Computed values

Within r2SCAN on r2SCAN+rVV10 geometries, a C atom (in C4H9AlO; bonded to H, O and 2 C) of the adsorbed product of the step O-AlMe(OiPr)* + H → O-Al(OiPr)(CH2)* + H2 (earlier: AlMe2(OiPr) monomer binds at O-H and loses Me as CH4) on OH-terminated α-cristobalite SiO2(101) bearing 4.9 single Si–OH groups per square nanometer (adsorbed at an areal density of 0.61/nm²) (remark: the product may have lower forms) is found to have an atoms-in-molecules (AIM) charge on C in the ground state of 0.53 e, a q_Bader(C) with the core hole (hole charge included) of -0.54 e and an adsorbate's uptake of Bader electrons in response to core ionisation (overstates the charge transfer) of 0.08. Ti migration by the interstitial mechanism in diamond cubic Si in Fd-3m (path: the lowest for long-range travel, charge 0) was studied in DFT-r2SCAN (remark: an unconfirmed saddle; this method missed its lab check), where its migration energy E_m at ΔV/V_0 = -1.5% (hydrostatic) equals 1.912 eV, its migration energy E_m at ΔV/V_0 = +1.5% (hydrostatic) equals 1.727 eV, its activation energy for migration in the most favorable orientation, (001) biaxial strain of -2% equals 1.935 eV, its activation energy for migration in the most favorable orientation, (001) biaxial strain of +2% equals 1.688 eV, its lowest migration barrier over all orientations with uniaxial stress along [110] giving -1% strain equals 1.806 eV and its lowest migration barrier over all orientations with uniaxial stress along [110] giving +1% strain equals 1.734 eV. Within RPBE-D3//r2SCAN+rVV10, SiH3(NMe2) adsorbed on Ge(100)-(2×1), with one H on each dimer atom (coverage 0.78 per nm², intact) (remark: not checked against measurements) is found to have an adsorption energy, negative when adsorption is favourable of -0.33 eV. An O atom (neighbours In at 2.13 Å (which has 6 O), In at 2.16 Å (5 O), In at 2.27 Å (5 O), In at 2.28 Å (6 O)) in amorphous In-Ga-Zn-O (In:Ga:Zn = 5:1:3) (defect-free, melt-quenched sample 4, broadened by 1 eV, energy scale aligned to the experimental peak of ZnO) was studied in r2SCAN with a full core hole (remark: such values missed their lab check; a learned potential made the glass), where its onset energy of the oxygen K-edge NEXAFS spectrum at the 0.25 Mb level equals 531.89 eV, its centre of gravity of the oxygen K-edge X-ray absorption spectrum over 528–548 eV equals 537.84 eV, its E_peak (O K-edge XAS, peak 1 of 2) equals 533.6 eV and its O K-edge NEXAFS peak energy (2nd peak out of 2) equals 537.9 eV.